Crystal, Space group, System, Functional, Remark, Result
WSi2, No. 139, "Ti impurity, rich limits set by the pure elements or spontaneous vacancies, ignoring other compounds", PBEsol on r2SCAN geometries, the same calculation in r2SCAN missed its lab check; may not be converged with the cell's size; this route is in doubt, "equilibrium Ea for W-vacancy-assisted diffusion from the ground-state site, W-rich 9.85 eV; Si-rich equilibrium activation enthalpy of diffusion via V_W, with its most stable site as the zero of energy 8.52 eV"
WC, No. 187, "Mo impurity, rich limits set by the pure elements or spontaneous vacancies, ignoring other compounds", PBEsol on r2SCAN geometries, the same calculation in r2SCAN missed its lab check, "equilibrium Ea for W-vacancy-assisted diffusion from the ground-state site, W-rich 10.75 eV; C-rich equilibrium activation enthalpy of diffusion via V_W, with its most stable site as the zero of energy 10.26 eV"
W2C, No. 162, "Ru impurity, rich limits set by the pure elements or spontaneous vacancies, ignoring other compounds", RPBE on r2SCAN geometries, the same calculation in r2SCAN missed its lab check, "equilibrium Ea for W-vacancy-assisted diffusion from the ground-state site, W-rich 3.94 eV; C-rich equilibrium activation enthalpy of diffusion via V_W, with its most stable site as the zero of energy 3.89 eV"